Calculated properties

Pd2Si (P-62m), interstitial Al; r²SCAN; Bader charge on Al: 1.86 e; magnetic moment on the Al atom: 0 μ_B; trace of the relaxation volume tensor: 16.3 Å³; nearest Al–Pd separation: 2.42 Å; nearest Al–Si separation: 2.74 Å